Computed values

[r²SCAN] MnFe11Pt2Pd2 (Amm2), neutral vacancy on the Fe sublattice (VFe) (site 5 of 7), 32-site supercell: DOS near EF (about ±0.4 eV) = 0.714 states/eV per atom, spin polarization near EF = -61.42 %, total spin magnetic moment of the cell = 71.2 μB, maximum site-projected spin moment = 3.776 μB
[LDA] IrRhZnSn (F-43m), (110) surface, 4.4 Å thick (remark: doubtful: it includes the strain energy of another functional's geometry): γ_surf = 1.76 J m-2
[LDA] Y2Hf2N3 (C2/m), (001) surface, 10.9 Å thick: work function φ = 3.20 eV
[r²SCAN] Pb3Sn3SeTe5 (P2/m): calculated electronic gap between occupied and empty levels = 0.032 eV
[SevenNet-l3i5 (machine-learned potential)] Sc2SeS (P63/mmc): bulk modulus B = 87 GPa
[vdW-DF2] Fe2CoNi (Pmmm): magnetization M = 1.80 μ_B/atom
[PET-MAD-S 1.6 (machine-learned potential)] PtInF6 (P-1), neutral vacancy on the F sublattice (VF) (site 1 of 3), 32-atom cell, chemical potentials of the pure elements: defect formation energy = 2.20 eV
[r2SCAN+rVV10] alpha-arsenic tritelluride (C2/m), Be substitutional on As (BeAs) (6-fold site), dopant: Be, 12.5%: unit-cell edge length a = 14.28 angstrom, cell length b = 4.009 angstrom, unit cell dimension c = 9.914 angstrom, average bond length at the dopant site (6 nearest neighbors) = 2.842 angstrom, change in cell volume per atom = -3.060 %
[HSE06] HgZnS2, (100) slab, roughly 10 angstroms thick, using the ordered phase's crystallographic axes: calculated band gap = 2.31 eV
[r²SCAN] Co3GaGe2 (P6/mmm), neutral interstitial O atom (O_i), 36-site supercell (remark: doubtful): DOS near EF (about ±0.4 eV) = 0.555 states/eV per atom, spin polarization near EF = -14.93 %, total spin magnetic moment of the cell = 2.933 μB, maximum site-projected spin moment = 0.998 μB
[HSE06] MgCd2S2Se (Cm): calculated band gap = 2.59 eV
[vdW-DF2] In4P2AsSb (P3m1), (11-20) surface, 10.7 Å thick: electron affinity = 4.57 eV
[r2SCAN+D3(BJ)] Hf4SSe6Te (P3m1), As substitutional on Se (AsSe) (site 6 of 6), substitution level 1/24: DOS near EF (about ±0.4 eV) = 0.126 states/eV per atom
[HSE06] Sc3Ir2In3 (P-62m): DOS near EF (about ±0.2 eV) = 0.550 states/eV per atom
[PET-OMAD-S (machine-learned potential)] Y3PtAuAgIn3 (P3), neutral antisite In on the Y sublattice (InY), 27-atom cell, chemical potentials of the pure elements: defect formation energy = 1.95 eV
[HSE06] RbLi2F3 (Immm), (100) surface, 5.8 Å thick: ionization potential (IP) = 8.20 eV
[LDA] Ir2CoPtGe4Si4 (P2/m) (remark: doubtful: it includes the strain energy of another functional's geometry): mixing energy relative to IrPtGe2Si2 and IrCoGe2Si2 in the R-3m structure = 5.045 meV per atom
[LDA] Hf2ZrTiSe8 (P2), 2D form, N = 2 layers: calculated band gap = 0.16 eV
[r²SCAN] Ba2CuGa7 (Cmm2), Sn substitutional on Ga (SnGa) (site 1 of 5), substitution level 1/21 (remark: doubtful): DOS near EF (about ±0.4 eV) = 0.322 states/eV per atom
[LDA] Zr4SnS8 (R-3m), neutral native Zr interstitial (Zr_i), 26-site supercell: DOS near EF (about ±0.4 eV) = 0.478 states/eV per atom
[HISS] Cd3Se2Te (Imm2), (100) surface, 13.2 Å thick: calculated min. direct gap = 2.296 eV
[PBEsol] GaAlBAs3 (Pm), S substitutional on As (SAs) (site 6 of 6), substitution level 1/24: unit-cell edge length a = 6.670 angstrom, cell length b = 3.764 angstrom, unit cell dimension c = 9.243 angstrom, change in cell volume per atom = -0.383 %
[LDA] Mo2V2S5Se3 (Pm), Nb substitutional on vanadium (Nb_V) (next to 1 S and 5 Se), substitution level 1/4 (remark: doubtful: it includes the strain energy of another functional's geometry): substitution energy E_sub = -0.29 eV
[r²SCAN] CsPdBr3 (C2/c), (110) surface, 12.7 Å thick: ionization potential (IP) = 5.32 eV